{"formula": "Cs2CaCl4", "sg": "Cmcm, No. 63", "xc": "r²SCAN+rVV10", "net spin moment [μ_B/atom]": 0.00}
{"formula": "Na5Fe3O8", "sg": "C2/m, No. 12", "xc": "r²SCAN+U", "remark": "the magnetic order is undecided", "net spin moment [μ_B/atom]": 0.00}
{"formula": "CuVS2", "sg": "P63mc", "xc": "r²SCAN", "enthalpy of formation [eV/atom]": -0.83}
{"formula": "Ba2Gd2Sn3Te8", "sg": "P2, No. 3", "xc": "the learned potential PET-OMATPES, at its own relaxed structure and not DFT's", "MLIP-relaxed volume [Å³ per atom]": 37.30, "ML-potential energy of formation for structures optimised with the same potential [eV/atom]": -1.177, "MLIP energy above competing phases (MLIP-relaxed structures) [meV/atom]": 73}
{"formula": "Ba3CaSe4", "sg": "P-3m1, No. 164", "xc": "HSE06", "calculated Eg^dir [eV]": 2.45}
{"formula": "CoO", "sg": "P4_2/mnm, No. 136", "xc": "r²SCAN+U+rVV10", "largest site-resolved magnetic moment [μB]": 2.44, "magnetisation μ0M [T]": 0.00, "ferromagnetic stabilization energy relative to the lowest competing magnetic order [meV per magnetic atom]": -56, "experimental value": "CoO (Fm-3m): ordered moment 3.8 μB (for Co, bulk)"}
{"formula": "tetragonal LiBO2", "xc": "r²SCAN0", "net spin moment [μ_B/atom]": 0.00}
{"formula": "NaCuO", "sg": "P4/mmm, No. 123", "xc": "r²SCAN+rVV10", "ρ [g cm⁻³]": 4.16, "energy relative to the most stable decomposition products [meV/atom]": 89, "cohesive energy Ec [eV/atom]": 3.72}
{"formula": "MgZnGe2P4", "sg": "I-4, No. 82", "xc": "r²SCANh", "calculated VBM–CBM gap [eV]": 2.07}
{"formula": "Th2AsN2", "sg": "P-3m1", "xc": "r²SCAN+rVV10", "average volume per atom [Å³ per atom]": 20.6}
{"formula": "DyBO3", "sg": "Ama2", "xc": "HSE06", "remark": "4f levels left out", "calculated VBM–CBM gap [eV]": 6.38}
{"formula": "Pu2RuHg", "sg": "P4/mmm, No. 123", "xc": "PBE", "enthalpy of formation [eV/atom]": -0.18}
{"formula": "Ti5Se4S2Cl8", "sg": "P-1, No. 2", "xc": "r²SCAN+rVV10", "average volume per atom [Å³ per atom]": 26.1}
{"formula": "YCuTe2", "sg": "Pnma, No. 62", "xc": "r²SCAN", "ρ [g cm⁻³]": 5.95, "energy relative to the most stable decomposition products [meV/atom]": 33, "cohesive energy Ec [eV/atom]": 4.19}
{"formula": "Sc2Zr3Co13", "sg": "P3m1, No. 156", "xc": "LDA", "average volume per atom [Å³ per atom]": 12.2}
{"formula": "La2MgMnNi8", "sg": "P-4m2, No. 115", "xc": "r²SCAN", "net spin moment [μ_B/atom]": 0.54}